DFT results

| formula | symmetry | theory | remark | maximum zone-center phonon frequency (no LO-TO splitting) [cm⁻¹] |
|---|---|---|---|---|
| trigonal WMoCSi | P3m1, No. 156 | r2SCAN | without LO-TO splitting | 606 |